- ScSiTe3 (space group P-31m), CB electrons: HSE06+SOC maximum power factor divided by relaxation time at room temperature 12 ×10¹⁰ W/(m K² s), maximum power factor divided by relaxation time at 600 K 28 ×10¹⁰ W/(m K² s), maximum power factor divided by relaxation time at 900 K 41 ×10¹⁰ W/(m K² s)
- NaAlSe2 (space group I4/mcm), electrons: HSE06+SOC maximum power factor divided by relaxation time at room temperature 1.8 ×10¹⁰ W/(m K² s), maximum power factor divided by relaxation time at 600 K 5.1 ×10¹⁰ W/(m K² s), maximum power factor divided by relaxation time at 900 K 9.4 ×10¹⁰ W/(m K² s)
- Sr3In4Pb (space group Cmcm), hole carriers: HSE06+SOC maximum power factor divided by relaxation time at room temperature 1.1 ×10¹⁰ W/(m K² s), maximum power factor divided by relaxation time at 600 K 2.6 ×10¹⁰ W/(m K² s), maximum power factor divided by relaxation time at 900 K 3.9 ×10¹⁰ W/(m K² s)
- Ba3SiO5 (space group P-43m), electrons: r2SCAN+SOC maximum power factor divided by relaxation time at room temperature 2.7 ×10¹⁰ W/(m K² s), maximum power factor divided by relaxation time at 600 K 6.7 ×10¹⁰ W/(m K² s), maximum power factor divided by relaxation time at 900 K 13 ×10¹⁰ W/(m K² s)